compound; space group; system; method; remark; result
a-In-Zn-O (cation ratio In:Zn = 1:2); -; "In atom (neighbours O at 2.07, 2.11, 2.12, 2.16 and 2.16 Å; nearest metal Zn at 2.99 Å; 2.58 Å from the defect) at interstitial H (charge +1; as a hydroxyl; nearest metals Zn at 2.5 Å, Zn at 2.6 Å, In at 2.6 Å, In at 2.6 Å and Zn at 2.8 Å)"; r²SCAN ΔSCF; "not checked against measurements; a learned potential made the glass; without the cell's charged background, about 0.2 eV higher per unit of positive charge"; In 3d core-level binding energy shift relative to the In average in the defect-free film 0.05 eV
F-terminated m-ZrO₂(1̄11) (18.0 F nm⁻²); -; ligand transfer F* + SiHCl(CH3)2 → Cl* + SiHF(CH3)2, which hands Cl to a top Zr atom (originally bonded to 5 F and 3 O), 1.33 nm² cell; ωB97M-V//r²SCAN+rVV10; "not checked against measurements; includes a rearrangement after desorption; the ligand ends on another atom; the starting site has a lower form; the surface is metastable, as it has a lower form"; E_des of the gaseous product -0.34 eV
β-Ga2O3; C2/m; Li on Ga's site, on the Ga site with 6 O neighbours at a mean 2.00 Å, net spin 1 μB at charge -1 and 0 μB at charge -2, in a metastable form at charge -1; DD-r²SCAN + one-dimensional multiphonon theory with HSE06 coupling; "the carrier changes its orbital on the way; the host also self-traps holes; from an extrapolated curve; other routes probably dominate; near or past the s-wave limit, so it only shows fast capture; such values missed their lab check badly, and real capture can be far faster"; direct multiphonon-emission cross section for valence-band hole capture at room temperature, q = -2 1.9e-15 cm²
gaseous Zr(NH2); -; name: amidozirconium; ωB97M-V//ωB97X-D3(BJ); a ground state's spin is unsure; 2S+1 (ground state) 2
SiBrCl₂ adsorbed on the Si-terminated (101̄1) surface of hexagonal MoSi₂; -; -; r²SCAN+rVV10//rev-vdW-DF2; the same calculation in rev-vdW-DF2 missed its lab check; formation energy ΔEf with respect to gaseous HCl, SiH₄, HBr and H₂ -3.16 eV
hydrogenated amorphous silicon carbide (SiC:H) with 42% H (modelled as Si40C44H60); -; reaction Si-Si + H2O → Si-OH + H-Si of one molecule with one Si-Si bond, at one 2.4 Å bond picked for a low transition state, with the attacked Si bonded to 3 C and 1 Si, and the leaving Si to 3 C and 1 Si at angles of 96°, 101° and 118° to the bond; r²SCAN+rVV10; "not checked against measurements; the glass is a bond-switching model"; energy of the pre-reaction complex relative to the gas-phase molecule and the bare glass -0.44 eV
2H-WSe2; P63/mmc; As on Se's site; HSE06; "may be too deep; not checked against measurements"; "(1−/0) thermodynamic transition level above the valence band edge 0.15 eV; (1−/0) thermodynamic transition level below the conduction band edge 1.36 eV"
freestanding Hf₀.₅Zr₀.₅O₂ membrane with (011) faces and 16 cation layers, derived from the monoclinic P21/c polymorph; -; Hf and Zr in alternate planes, bare; r²SCAN+rVV10; not checked against measurements; "in-plane surface stress τ in the direction of the 5.11 Å cell vector (positive in tension) -1.51 N/m; surface stress component perpendicular to the 5.11 Å axis (positive in tension) 2.06 N/m; surface shear stress magnitude along the 5.11 Å cell vector 0.23 N/m"
gas-phase dissociative ionization e⁻ + Sb(OMe)2 → Sb(OMe)⁺ + OCH3 + 2 e⁻; -; -; r²SCAN-D4//ωB97X-D3(BJ); not checked against measurements; thermodynamic energy threshold E_thr at 0 K 10.46 eV
gas-phase reaction SiH2Br2 → SiBr2 + H2; -; -; ωB97M-V//PBE0-D3(BJ); -; "enthalpy change of the reaction at 298 K 135.8 kJ/mol; reaction Gibbs free energy at 298 K and 1 bar 98 kJ/mol; reaction Gibbs free energy at 500 K and 1 bar 72 kJ/mol; reaction Gibbs free energy at 700 K and 1 bar 46 kJ/mol"
α-quartz SiO₂; P3₂21, no. 154; complex formed by a carbon-for-oxygen substitution and a carbon-for-oxygen substitution, charge -1, spin 1/2, about C1 symmetry; r²SCAN on HSE06 geometries; -; "total spin population on the C atoms 0.74 electrons; total spin population on the O atoms 0.12 electrons; total spin population on the Si atoms 0.13 electrons"
Sc(cyclo[C(CH2)CHCHCHCH])(MeCp) adsorbed on Al/Sc-terminated Al3Sc(111); -; -; rev-vdW-DF2; this method missed its lab check; reaction energy of formation from solid scandium, gaseous CH₄ and gaseous H₂ 9.43 eV
SiBrCl₂ on the Sc/Si-terminated ScSi(010) surface (c < a < b setting); -; -; rev-vdW-DF2; "the program warned about an electronic state; some starts fell apart, so it may be short-lived"; "nearest-neighbour Cl_ads–Sc_surf distance 2.59 angstrom; nearest-neighbour Si_ads–Sc_surf distance 2.71 angstrom; nearest-neighbour Br_ads–Sc_surf distance 2.85 angstrom; longest Cl–Si bond in the adsorbed species 2.28 angstrom; Si–Br bond length in the adsorbate 2.66 angstrom"
Ru self-diffusion along the coincidence interface of Ru(0001) with two sheets of graphene; -; matched at 13:16 surface cells, rotated by 13.9°, graphene strained by -1% and -1%; rev-vdW-DF2; "the same calculation in r2SCAN missed its lab check; an idealized interface"; "self-interstitial migration barrier along [21̄1̄0] (Ru) 1.26 eV; self-interstitial migration barrier along [011̄0] (Ru) 1.26 eV"
the gas-phase dissociative electron attachment e⁻ + AlOCl → AlO + Cl⁻; -; -; B2GP-PLYP-D3(BJ)//ωB97X-D3(BJ); not checked against measurements; thermodynamic energy threshold E_thr at 0 K 0.99 eV
zinc-blende BP; F-43m; Cr on B's site; r2SCAN; -; "number of unpaired spins in charge state +1 2; number of unpaired spins in charge state 0 3; μ_Cr in the PAW sphere at defect charge state q = +1 1.97 μB; μ_Cr in the PAW sphere at defect charge state q = 0 2.32 μB"